rev-vdW-DF2//r2SCAN+rVV10 run on amorphous HfO₂ with 6.7 OH/nm², reaction O-H* + HfCp(NMe2)3 → O-Hf(C5H5)(NMe2)2* + HNMe2 (HfCp(NMe2)3 = (cyclopentadienyl)tris(dimethylamido)hafnium) at a full inhibitor layer of trimethoxy(phenyl)silane (bound by SiPh(OMe)3 + H* → SiC8H11O2* + CH4O; 2.5 per nm²), less one molecule per cell,, slab cell with a surface area of 1.19 nm² (remark: not checked against measurements; a surface atom is drawn up, over an unknown barrier; an unconfirmed saddle; one patch of a glass that a learned potential made; the reference layer relaxed to a lower form; the top may be a constrained point on the way into the layer) finished: energy of the transition state with respect to the separated reactants = 0.51 eV, reaction barrier from the adsorbed state = 1.46 eV, ΔETS = ETS(with inhibitor) − ETS(without inhibitor), best site on each surface = 1.91 eV
transition-state theory on optB88-vdW//r2SCAN+rVV10 run on amorphous SiO₂ with 4.1 OH/nm², reaction O-H* + Ru(EtCp)2 → O-Ru(EtCp)* + EtCpH (Ru(EtCp)2 = bis(ethylcyclopentadienyl)ruthenium) at a full inhibitor layer of butyl(dimethylamino)dimethylsilane (bound by SiMe2(nBu)(NMe2) + H* → SiC6H15* + C2H7N; 2.1 per nm²), A = 1.45 nm², P = 10 Pa (remark: not checked against measurements; an unconfirmed saddle; one patch of a glass that a learned potential made; the separated products may be too high; the slab has a lower form; with estimated vibrations) finished: log10 of the net rate per site in s⁻¹ at 150 °C, ignoring competing reactions = -22.0
transition-state theory on rev-vdW-DF2//r2SCAN+rVV10 run on bare TiN(100) slab, reaction RuO4 → RuO3* + O* at a full inhibitor layer of 3-hexyne (bound by hexyne → C6H9* + ½ H2; 2.8 per nm²), less one molecule per cell,, A = 1.78 nm², P = 10 Pa (remark: not checked against measurements; from a constrained structure, not a true saddle; its electronic state is in doubt; no saddle was found; other bonds change too; with estimated vibrations) finished: log10 of the net rate per site in s⁻¹ at 150 °C, ignoring competing reactions = 4.3, log10 of the net rate per site in s⁻¹ at 250 °C, ignoring competing reactions = 4.3, log10 of the net rate per site in s⁻¹ at 350 °C, ignoring competing reactions = 4.2
optB88-vdW//r2SCAN+rVV10 run on bare Ru(0001), reaction RuO4 → RuO3* + O* at a full inhibitor layer of (dimethylamino)dimethyl(octyl)silane (bound by SiMe2(nOct)(NMe2) → SiC12H28N* + ½ H2; 1.9 per nm²), less one molecule per cell,, 1.57 nm² cell (remark: not checked against measurements; its electronic state is in doubt; the reference layer relaxed to a lower form) finished: reaction energy from the separated reactants to the adsorbed products = -5.10 eV
transition-state theory on r2SCAN+rVV10 run on bare (110) face of tungsten, reaction Hf(NMe2)4 → C8H23HfN4* + H* (by C-H scission; Hf(NMe2)4 = tetrakis(dimethylamido)hafnium) at a full inhibitor layer of hexanethiol (bound by HexSH → C6H13S* + ½ H2; 6.1 per nm²), A = 1.48 nm², P = 10 Pa (remark: not checked against measurements; from a constrained structure, not a true saddle; the inhibitors move aside, over an unknown barrier; with estimated vibrations) finished: log10 of the surface reaction rate constant relative to the adsorbed state, k in s⁻¹, T = 250 °C = -88.4